Computed values

a free-standing (112) film of 8 cation layers cut from tetragonal (P42/nmc) Hf0.5Zr0.5O2, indexed on a 3.6 × 3.6 × 5.2 Å cell, Hf and Zr in alternate planes, with 1 × (O added as a peroxide) on each face per 37 Å² cell
functional: HSE06 on r²SCAN+rVV10 geometries
remark: not checked against measurements; rough, as the bare film leaves this phase
surface peroxide formation energy E_f per extra O atom (bare slab reference, O₂ reservoir, negative if favorable): 0.071 eV

a free-standing (110) film of 6 cation layers cut from tetragonal (P42/nmc) HfO2, indexed on a 3.6 × 3.6 × 5.2 Å cell, with 1 HCl taken up on each face per 26 Å² cell
functional: HSE06 on r²SCAN+rVV10 geometries
remark: not checked against measurements; the film left that phase as it relaxed, and what it became depends on the search; the bare film was held to its symmetry
[E(slab + n HCl) − E(bare slab) − n E(HCl)]/n: -3.037 eV

isolated slab with 6 metal-atom layers built from bulk P42/nmc ZrO₂ in the (001) orientation, indexed in a 3.6 × 3.6 × 5.2 Å basis, double-sided H₂O adsorption, 2 per side per 26 Å² cell
functional: r²SCAN+rVV10
remark: this method missed its lab check; the film left that phase as it relaxed, and what it became depends on the search
[E(slab + n H₂O) − E(bare slab) − n E(H₂O)]/n: -1.487 eV

free-standing (0001) film of 4 cation layers cut from hexagonal (P-3m1) La2O3, 2×2 slab with H₂O adsorbed on both sides, 3 per 53 Å² on each, indexed to a 3.9 × 3.9 × 6.1 Å cell
functional: r²SCAN on r²SCAN+rVV10 geometries
remark: the same calculation in r2SCAN+rVV10 missed its lab check; the film left that phase as it relaxed, and what it became depends on the search; the phase may yet survive in DFT
[E(slab + n H₂O) − E(bare slab) − n E(H₂O)]/n: -1.437 eV